DFT results

Crystal & System & Method & Remark & Result \\
\hline
the aqueous oxidation of the Si-H bond of Si(SiH3)F2-H (a cluster model of silicon) by peracetic acid with HF & 3 further explicit waters, etchant at 1 mol/L, its parts already together, multistep oxidation & LC-ωPBE-D3(BJ)/SMD//B3LYP-D4 & this method missed its lab check; in ωB97M-V/SMD it lies below a neighboring minimum, so is no barrier from that side & free energy of TS1 with respect to the isolated reactants at 25 °C (Si–O formation with 3 H transfers) 33.0 kJ mol⁻¹ \\
interstitial H near the SiO$_2$/Si(110) interface & 0.3 Å into the Si from interface 1, bonded to 1 Si at charge +1, bonded to 1 Si at charge -1 & HSE & one site in one model; a metastable level; its rebonding leaves an atom further out short of a bond; this method missed its lab check & 0/-1 CTL with respect to the VBM of Si 0.58 eV; trap level depth E$_c$ − E$_t$ for the 0/-1 transition, relative to E$_c$ of silicon 0.55 eV; trap energy E$_T$ − E$_V$ for the 0/-1 transition, with respect to the a-SiO$_2$ valence band 4.11 eV; energy from the 0/-1 transition level up to the amorphous SiO$_2$ CBM 3.36 eV \\
α-cristobalite SiO2(101) with 4.9 single silanols per nm² & band of the bend of OH bonded to Si (mixed with the Si-O stretch of O bonded to B and Si; Si-O stretch of OH bonded to Si; 2 modes per cell) at the reacting site after the step O-H* + BCl3 → O-BCl2* + HCl, 1.6 nm² cell & r²SCAN+rVV10 & the product may have lower forms & portion of the band attributable to the stated motion 34 % \\
the gas-phase oxidative addition Ni(CO)3 + Cl2 → NiCl2(CO)3 & - & ωB97X-D3(BJ) & - & r(Cl···Cl) in the product, broken bond 4.37 Å; Mayer bond order between the formerly bonded Cl atoms in the product 0.00; interatomic distance R(Ni-Cl) of the newly created bond in the product 2.23 Å; BO_Mayer(Ni–Cl) of the new bond in the product 0.87; Hirshfeld charge of the nickel atom in the product 0.21 e \\
amorphous phase of In-Ga-Zn-O with 1:3:2 cation stoichiometry & Ga atom (neighbours O at 1.83, 1.89 and 1.93 Å; H at 1.55 Å; nearest metal Ga at 3.11 Å; 1.55 Å from the defect) at an O vacancy with one H 3.8 Å away (charge -1; as H on metal; the missing O was bonded to 3 Ga; the metals nearest to the vacant site are Ga at 1.4 Å, In at 2.1 Å, Zn at 2.4 Å, Ga at 3.3 Å and Ga at 3.4 Å) & LAK on r²SCAN geometries & such values missed their lab check; a learned potential made the glass; metals trap two of the electrons, and in HSE06 such forms are almost never as stable as charge +1 & ⁷¹Ga QCC (C_Q) -27.5 MHz; EFG asymmetry parameter η 0.38 \\
reaction Ni(CH2CHCH2)(Cp)* → Ni(Cp)* + CH2CHCH2* on Ni-terminated δ-Ni2Si(100) (axes b < a < c) precovered with 2.9 N(CH3)2 per nm² & 1.05 nm² cell & rev-vdW-DF2 & this method missed its lab check on clean surfaces' barriers; the surface itself rearranges; the layer rearranges into a higher form than its reference, and a lower one may exist; it binds differently on the clean surface; the clean surface's value is doubtful & ΔΔE_TS (covered − clean, each vs. gas phase) 2.50 eV \\
amorphous indium-gallium oxide (1:1 In:Ga) & Ga atom (neighbours O at 1.81, 1.82 and 1.87 Å; H at 1.67 Å; nearest metal Ga at 3.01 Å; 1.67 Å from the defect) at interstitial H (charge -1; as H on metal; nearest metals Ga at 1.7 Å, In at 1.8 Å, Ga at 2.7 Å, In at 3.1 Å and Ga at 3.3 Å) & LAK ΔSCF on r²SCAN geometries & not checked against measurements; a learned potential made the glass; usually not the lowest form at this charge; includes a lasting rearrangement of the glass; without the cell's charged background, about 0.2 eV higher per unit of positive charge & Ga 2p core-level binding energy shift relative to the Ga average in the defect-free film -0.05 eV \\
amorphous gallium-zinc oxide (5:1 Ga:Zn) & O atom (bonded to 3 Ga; 2.20 Å from the defect) at interstitial H (charge +1; as a hydroxyl; nearest metals Ga at 2.3 Å, Ga at 2.8 Å, Ga at 2.9 Å, Zn at 2.9 Å and Ga at 3.1 Å) & r²SCAN & such values missed their lab check; a learned potential made the glass & nuclear quadrupole coupling constant C_Q of ¹⁷O -2.20 MHz; EFG asymmetry parameter η 0.83 \\
Y on Mo's site beside an adatom of H in free-standing monolayer 2H-MoS2 & - & r²SCAN+rVV10 & an unsure charge correction; such values missed their lab check & (-2/-1) charge transition level above the VBM 1.86 eV; (-2/-1) charge transition level below the CBM -0.09 eV; vacuum-referenced (-1/-2) charge transition level -4.30 eV \\
amorphous indium-gallium oxide (1:2 In:Ga) & Ga atom (bonded to 5 O at 1.85 to 2.08 Å), defect-free, quenched sample 4 & r²SCAN & such values missed their lab check; a learned potential made the glass & ⁷¹Ga QCC (C_Q) -11.4 MHz; EFG asymmetry parameter η 0.60 \\
amorphous phase of In-Ga-Zn-O with 2:1:3 cation stoichiometry & Zn atom (bonded to 4 O at 1.87 to 2.04 Å) (the lower in coupling of 2 such), defect-free, quenched sample 7 & HSE06 on r²SCAN geometries & such values missed their lab check; a learned potential made the glass & C_Q(⁶⁷Zn) -28.6 MHz \\
amorphous indium-zinc oxide (1:2 In:Zn) & O atom (bonded to 2 In and 1 Zn; to 2 In and 2 Zn without the defect; 2.74 Å from the defect) at an O vacancy with one H 2.6 Å away (charge -1; as H on metal; the missing O was bonded to 2 In and 1 Zn; the metals nearest to the vacant site are Zn at 1.7 Å, In at 1.7 Å, In at 1.9 Å, In at 3.2 Å and Zn at 3.7 Å) & LAK on r²SCAN geometries & such values missed their lab check; a learned potential made the glass; metals trap two of the electrons, and in HSE06 such forms are almost never as stable as charge +1 & nuclear quadrupole coupling constant C_Q of ¹⁷O 4.47 MHz \\